When AsTe (Fm-3m, No. 225) (uniaxially strained by -0.5% along [001]) is calculated with DFT (LDA), the mean density of states in a window of roughly ±0.2 eV centred on EF is 0.493 states/eV per atom, the ⟨vF⟩ is 15.88 10⁵ m/s, the E(ε) − E(0) is 0.275 meV/atom and the uniaxial stress σ (positive in tension) is -0.761 GPa. When TaPd6Zn (P4/mmm) (at 9 GPa) is calculated with HSE12s (remark: doubtful), the mean density of states in a window of roughly ±0.2 eV centred on EF is 0.193 states/eV per atom. When ordered LuW0.5Mo0.5 (P4mm, No. 99) (lattice fixed to that of Sc2WMo) is calculated with DFT (PBEsol), the mean density of states in a window of roughly ±0.2 eV centred on EF is 0.757 states/eV per atom and the ⟨vF⟩ is 3.835 10⁵ m/s. We ran TPSS on CoMo (Pm-3m, No. 221) (remark: not the ground state) and found that its mean density of states in a window of roughly ±0.2 eV centred on EF is 1.071 states/eV per atom, its ⟨vF⟩ is 4.262 10⁵ m/s, its spin polarisation in the vicinity of the Fermi level is 1.09 % and its largest atomic spin magnetic moment is 1.596 μ_B. When RaSrCaFeSe6 (F-43m) is calculated with r2SCAN+rVV10, the mean density of states in a window of roughly ±0.2 eV centred on EF is 0.522 states/eV per atom, the spin polarisation in the vicinity of the Fermi level is 7.31 % and the largest atomic spin magnetic moment is 3.052 μ_B. When Cu3Mo4 (Fmmm, No. 69) (uniaxially strained by +2.4% along [001]) is calculated with HISS, the mean density of states in a window of roughly ±0.2 eV centred on EF is 0.558 states/eV per atom. When CdNi3 (Pmm2, No. 25) (lattice fixed to that of Ni3Ag) is calculated with HSEsol, the mean density of states in a window of roughly ±0.2 eV centred on EF is 0.295 states/eV per atom, the spin polarisation in the vicinity of the Fermi level is -18.37 % and the largest atomic spin magnetic moment is 0.909 μ_B. We ran MS0 on T′-phase CuLa2O4 and found that its mean density of states in a window of roughly ±0.2 eV centred on EF is 0.103 states/eV per atom. We ran DFT (r2SCAN) on Ta2Ru7Co (P3m1) and found that its mean density of states in a window of roughly ±0.2 eV centred on EF is 0.857 states/eV per atom, its spin polarisation in the vicinity of the Fermi level is -7.31 % and its largest atomic spin magnetic moment is 1.570 μ_B. We ran DFT (PBEsol) on LaHg5Sr4 (P4/mmm, No. 123) and found that its mean density of states in a window of roughly ±0.2 eV centred on EF is 0.682 states/eV per atom, its isotropic shear modulus μ (Hill approximation) is 20.27 GPa, its VRH-averaged elastic modulus E is 51.50 GPa, its elastic constant C11 is 58.51 GPa, its elastic constant C12 is 26.65 GPa and its elastic constant C13 is 26.47 GPa. We ran hybrid DFT (HSE06) on Y4Sb3Bi (Cmmm, No. 65) and found that its mean density of states in a window of roughly ±0.2 eV centred on EF is 0.084 states/eV per atom. We ran GAM on Zr2IrNi (Amm2) (remark: doubtful: it relaxed to a cell whose proportions differ from the given one's by over 8%) and found that its mean density of states in a window of roughly ±0.2 eV centred on EF is 0.889 states/eV per atom and its ⟨vF⟩ is 2.532 10⁵ m/s. We ran HSE03 on Ga2AgPd (P4/mmm, No. 123) (lattice fixed to that of PdCuGa2) and found that its mean density of states in a window of roughly ±0.2 eV centred on EF is 0.184 states/eV per atom and its ⟨vF⟩ is 13.19 10⁵ m/s. We ran hybrid DFT (HSE06) on Fe2Co3Ge (C2/m) and found that its mean density of states in a window of roughly ±0.2 eV centred on EF is 0.308 states/eV per atom, its spin polarisation in the vicinity of the Fermi level is -27.88 % and its largest atomic spin magnetic moment is 3.208 μ_B. When Sc2YSb3 (I4/mmm, No. 139) is calculated with DFT (PBEsol), the mean density of states in a window of roughly ±0.2 eV centred on EF is 0.180 states/eV per atom, the isotropic shear modulus μ (Hill approximation) is 36.94 GPa, the VRH-averaged elastic modulus E is 94.01 GPa, the elastic constant C11 is 114.5 GPa, the elastic constant C12 is 69.67 GPa and the elastic constant C13 is 20.87 GPa. We ran DFT (r2SCAN) on NiCu3PdSc (R3m, No. 160) ((0001) biaxial strain, ε = +1.5%) and found that its mean density of states in a window of roughly ±0.2 eV centred on EF is 0.447 states/eV per atom, its E(ε) − E(0) is 4.648 meV/atom and its average in-plane stress (tensile positive) is 3.667 GPa. When In3Rh4Sc (Pmmm, No. 47) (uniaxially strained by +3% along [010]) is calculated with DFT (r2SCAN), the mean density of states in a window of roughly ±0.2 eV centred on EF is 0.327 states/eV per atom, the E(ε) − E(0) is 7.262 meV/atom and the uniaxial stress σ (positive in tension) is 4.643 GPa. When NiHfSi3 (Cmmm, No. 65) is calculated with hybrid DFT (HSE06), the mean density of states in a window of roughly ±0.2 eV centred on EF is 0.159 states/eV per atom. We ran DFT (r2SCAN) on Ta5V3 (P4/mmm, No. 123) ((001) biaxial strain, ε = -1%) and found that its mean density of states in a window of roughly ±0.2 eV centred on EF is 1.542 states/eV per atom and its average in-plane stress (tensile positive) is -2.782 GPa. When Ti2Ta (Fd-3m, No. 227) is calculated with DFT (r2SCAN), the mean density of states in a window of roughly ±0.2 eV centred on EF is 1.368 states/eV per atom, the spin polarisation in the vicinity of the Fermi level is -13.32 %, the isotropic shear modulus μ (Hill approximation) is 10.82 GPa, the VRH-averaged elastic modulus E is 31.63 GPa, the elastic constant C11 is 180.9 GPa and the elastic constant C12 is 117.1 GPa. When CaPt2AlSi (P4/nmm) is calculated with MS-B86bl, the mean density of states in a window of roughly ±0.2 eV centred on EF is 0.542 states/eV per atom. When MoNbN2 (Pmma, No. 51) is calculated with DFT (r2SCAN), the mean density of states in a window of roughly ±0.2 eV centred on EF is 0.441 states/eV per atom. We ran DFT (PBEsol) on Ni4Pt (I4/m, No. 87) ((001) biaxial strain, ε = +2.4%) and found that its mean density of states in a window of roughly ±0.2 eV centred on EF is 1.550 states/eV per atom, its spin polarisation in the vicinity of the Fermi level is -73.60 %, its largest atomic spin magnetic moment is 0.639 μ_B, its magnetocrystalline anisotropy energy (MAE, easy axis positive) is -0.320 meV/atom, its K_MCA (> 0 for an easy axis) is -4.437 MJ/m³ and its element-resolved orbital moment for the most magnetic element is 0.029 μ_B. We ran SCAN on Pt2AgSn4 (R-3m) and found that its mean density of states in a window of roughly ±0.2 eV centred on EF is 0.330 states/eV per atom. We ran DFT (PBEsol) on ordered ScAs0.5Sb0.5 (R-3m, No. 166) and found that its mean density of states in a window of roughly ±0.2 eV centred on EF is 0.198 states/eV per atom and its ⟨vF⟩ is 6.665 10⁵ m/s. We ran HSE12s on Cd6Au (R-3) and found that its mean density of states in a window of roughly ±0.2 eV centred on EF is 0.312 states/eV per atom. We ran HSEsol+SOC on LaSn (Pm-3m) and found that its mean density of states in a window of roughly ±0.2 eV centred on EF is 1.160 states/eV per atom and its ⟨vF⟩ is 4.523 10⁵ m/s. When Mg3NiMn2 (P4/mmm, No. 123) (lattice fixed to that of Mn2NiAl3) is calculated with LAK, the mean density of states in a window of roughly ±0.2 eV centred on EF is 0.399 states/eV per atom, the spin polarisation in the vicinity of the Fermi level is -42.44 % and the largest atomic spin magnetic moment is 3.223 μ_B. When V5Ta (P-62m) is calculated with HSE12s+SOC, the mean density of states in a window of roughly ±0.2 eV centred on EF is 1.218 states/eV per atom. We ran hybrid DFT (HSE06) on CoNiFe6 (Cmmm) and found that its mean density of states in a window of roughly ±0.2 eV centred on EF is 0.390 states/eV per atom, its spin polarisation in the vicinity of the Fermi level is -51.82 % and its largest atomic spin magnetic moment is 2.972 μ_B. When CuTcF6 (R-3, No. 148) (lattice fixed to that of TcAgF6) is calculated with WC (remark: doubtful: the average over energy may be far from the value at the Fermi level itself, and can even change the other way), the mean density of states in a window of roughly ±0.2 eV centred on EF is 1.773 states/eV per atom. When Al2ZnTa (P4/mmm, No. 123) is calculated with BEEF-vdW, the mean density of states in a window of roughly ±0.2 eV centred on EF is 0.464 states/eV per atom and the ⟨vF⟩ is 5.862 10⁵ m/s.